Within r²SCAN+U, CeB$_{4}$O$_{8}$H$_{2}$Cl [Cc] is found to have an average phonon frequency of the Ce atoms of 126 cm⁻¹, an average phonon frequency of the H atoms of 1673 cm⁻¹, an average phonon frequency of the B atoms of 894 cm⁻¹, an average phonon frequency of the O atoms of 567 cm⁻¹ and an average phonon frequency of the Cl atoms of 167 cm⁻¹.

Within r²SCAN+U, CoBa$_{2}$SbO$_{6}$ [I4/mmm] (absolute temperature 600 K) is found to have a force from third-order IFCs as % of that from second-order IFCs at classical thermal displacements of 23, a percentage share of four-phonon interactions in the scattering of heat-conducting phonons of 16 and a 100 × κ$_{C}$/(κ$_{P}$ + κ$_{C}$) of 18.

Within r²SCAN+SOC, electrons in Cs4CaMg3F12 [R-3m] is found to have a thermoelectric power (TEP) at 600 K with doping of 1e+18 per cubic centimetre of -483 uV/K, a thermoelectric power (TEP) at 600 K with doping of 1e+19 per cubic centimetre of -288 uV/K and a thermoelectric power (TEP) at 600 K with doping of 1e+20 per cubic centimetre of -116 uV/K.

Within r²SCAN, AlRh$_{2}$Ca$_{2}$ [Immm] is found to have an electron-phonon resistivity at 300 K of 13.0 uOhm cm.

Within r²SCAN, cuprous oxide [Pn$\bar{3}$m] is found to have a bandgap at room temperature computed with the r²SCAN functional of 0.67 eV. Measurements on it find a band gap of 2.0 eV (bulk).

Mobile holes (h⁺) in rhombohedral arsenic telluride was studied in r²SCAN+SOC (remark: The undoped crystal's own electrons and holes change the coefficient by 10 μV/K or more up to 10¹⁸ per cm³ at 300 K, up to 10¹⁹ at 600 K and up to 10²⁰ at 900 K, and the second set's often at heavier doping and lower temperature too. Those values, of which some even have their sign reversed, hang on the gap, and on giving electrons and holes the same relaxation time. r2SCAN usually makes a gap too narrow. HSE06 gives these bands a gap of 0.38 eV), where its thermoelectric power (TEP) at 900 K with doping of 1e+18 per cubic centimetre equals -51 uV/K, its thermoelectric power (TEP) at 900 K with doping of 1e+19 per cubic centimetre equals -6 uV/K, its thermoelectric power (TEP) at 900 K with doping of 1e+20 per cubic centimetre equals 205 uV/K and its thermoelectric power (TEP) at 900 K with doping of 1e+21 per cubic centimetre equals 129 uV/K.

yttrium orthoaluminate [Pnma] was studied in r²SCAN, where its lattice dilation term of the bandgap temperature coefficient at room temperature equals -0.05 meV/K, its zero-point lattice expansion (ZPLE) contribution to the band gap ZPR equals -19 meV and its ΔE$_{g}$(300 K) from thermal expansion (incl. zero-point) equals -27 meV.

PbTeO3 [P41] was studied in r²SCAN, where its specific heat c$_{v}$ at 298 K equals 0.270 J/(g K).

Bi$_{2}$Sr$_{3}$BaO [I4mm] was studied in r²SCAN+rVV10, where its rms atomic displacement of barium per Cartesian direction at 0 K equals 0.042 Å, its rms atomic displacement of strontium per Cartesian direction at 0 K equals 0.044 Å, its rms atomic displacement of bismuth per Cartesian direction at 0 K equals 0.036 Å and its rms atomic displacement of oxygen per Cartesian direction at 0 K equals 0.065 Å.

InSe$_{3}$ [P1] was studied in r²SCAN+SOC (remark: The undoped crystal's own electrons and holes change the coefficient by 10 μV/K or more up to 10¹⁹ per cm³ at 900 K, and the second set's often at heavier doping and lower temperature too. Those values, of which some even have their sign reversed, hang on the gap, and on giving electrons and holes the same relaxation time. r2SCAN usually makes a gap too narrow. HSE06 gives these bands a gap of 1.37 eV), where its σ/τ in the direction of maximum conductivity at zero doping and T = 600 K equals 0.0026 ×10¹⁸ per Ω m s, its σ/τ in the direction of maximum conductivity at zero doping and T = 900 K equals 0.077 ×10¹⁸ per Ω m s, its relaxation-time-normalized conductivity at 600 K (undoped, second-highest principal value) equals 0.0016 ×10¹⁸ per Ω m s, its relaxation-time-normalized conductivity at 900 K (undoped, second-highest principal value) equals 0.047 ×10¹⁸ per Ω m s, its undoped σ/τ along the least conducting axis at 600 K equals 0.00084 ×10¹⁸ per Ω m s and its undoped σ/τ along the least conducting axis at 900 K equals 0.025 ×10¹⁸ per Ω m s.

Within r²SCAN+rVV10, AgCsPSe$_{3}$ [P2$_{1}$/c] (absolute temperature 300 K) is found to have a phonon thermal conductivity in the a direction inside one 100 nm grain of 0.47 W/mK, a lattice thermal conductivity along the b axis within a single 100 nm grain of 0.31 W/mK and a lattice thermal conductivity κ$_{L}$ of an individual 100 nm crystallite along the c axis of 0.35 W/mK.

CsGdC$_{2}$O$_{6}$ [P$\bar{1}$] was studied in r²SCAN and HSE06, where its highest LO frequency of the IR-active modes equals 1596 cm⁻¹.

Within r²SCAN+rVV10, CsPHSe$_{3}$ [C2/m] is found to have a volume per atom of 27.2 Å³ per atom.

Ba2S3 [I41md] was studied in r²SCAN+rVV10 and r²SCAN (remark: signs depend on the cell's orientation), where its piezoelectric constant d15 equals -52.2 pC/N, its piezoelectric constant d31 equals -3.9 pC/N and its piezoelectric constant d33 equals 4.3 pC/N.

SnRhSbO$_{6}$ [P4$_{2}$nm] was studied in r²SCAN+SOC (remark: The undoped crystal's own electrons and holes change the coefficient by 10 μV/K or more up to 10¹⁸ per cm³ at 900 K, and the second set's often at heavier doping and lower temperature too. Those values hang on the gap, and on giving electrons and holes the same relaxation time. r2SCAN usually makes a gap too narrow. HSE06 gives these bands a gap of 2.64 eV; The holes are so heavy that they may hop rather than move in bands, which the calculation assumes), where its intrinsic a-axis conductivity normalised by the relaxation time τ at 900 K equals 0.0078 ×10¹⁸ per Ω m s and its σ$_{c}$/τ (undoped, 900 K) equals 0.0042 ×10¹⁸ per Ω m s.

Within r²SCAN, In$_{2}$Ra$_{3}$O$_{5}$Cl$_{2}$ [I4/mmm] is found to have an rms displacement of Ra along c at 298 K of 0.099 Å, a root-mean-square displacement of radium perpendicular to the c axis at 298 K of 0.089 Å, an rms displacement of In along c at 298 K of 0.076 Å, a root-mean-square displacement of indium perpendicular to the c axis at 298 K of 0.069 Å, an rms displacement of O along c at 298 K of 0.116 Å and a root-mean-square displacement of oxygen perpendicular to the c axis at 298 K of 0.103 Å.

Cs$_{3}$NpO$_{4}$(OH)$_{2}$·3H$_{2}$O [C2/c] was studied in r²SCAN, where its r.m.s. amplitude of vibration of oxygen parallel to the a axis at 298 K equals 0.161 Å, its b-axis RMS displacement of O at 298 K equals 0.163 Å, its rms displacement of O along c at 298 K equals 0.156 Å, its r.m.s. amplitude of vibration of hydrogen parallel to the a axis at 298 K equals 0.186 Å, its b-axis RMS displacement of H at 298 K equals 0.203 Å and its rms displacement of H along c at 298 K equals 0.183 Å.

Within r²SCAN, MgNb3S6 [P6322] is found to have a high-energy cut-off of the phonon spectrum of 52 meV.

Within r²SCAN, fluorite-type Ga$_{2}$Au (remark: without LO-TO splitting) is found to have a top zone-centre optical mode of 149 cm⁻¹.

Ti$_{2}$PbO$_{5}$ [Pmmn] was studied in r²SCAN, where its hole Fröhlich coupling constant equals 3.8 and its electron polaron coupling constant α equals 4.3.

Within r²SCAN+rVV10, PrTbYb2S6 [P21/m] (at 600 K) is found to have a median mean free path of heat carriers of 24 nm, a thermal-conductivity-weighted median phonon group velocity of 2.1 km s⁻¹ and a median τ$_{ph}$ (heat carriers) of 9.3 ps.

BaZnTiSe4 [P4/nbm] (at 600 K) was studied in r²SCAN+rVV10, where its phonon thermal conductivity in the a direction inside one 100 nm grain equals 0.65 W/mK, its lattice thermal conductivity along the b axis within a single 100 nm grain equals 0.65 W/mK and its lattice thermal conductivity κ$_{L}$ of an individual 100 nm crystallite along the c axis equals 1.1 W/mK.

Within r²SCAN, Ta$_{5}$As$_{4}$ [I4/m] (remark: without LO-TO splitting) is found to have a top zone-centre optical mode of 254 cm⁻¹.

Within r²SCAN+SOC, CuZrSiAs [P4/nmm] (remark: The undoped crystal's own electrons and holes change the coefficient by 10 μV/K or more up to 10²¹ per cm³ at 300 K, up to 10²¹ at 600 K and up to 10²¹ at 900 K, and the second set's often at heavier doping and lower temperature too. Those values, of which some even have their sign reversed, hang on the overlap, and on giving electrons and holes the same relaxation time. r2SCAN can close a real gap. HSE06 gives these bands no gap) is found to have an intrinsic carrier density at room temperature of 7.2e+20 per cm³, an intrinsic carrier density at 600 K of 7.7e+20 per cm³ and an intrinsic carrier density at 900 K of 8.7e+20 per cm³.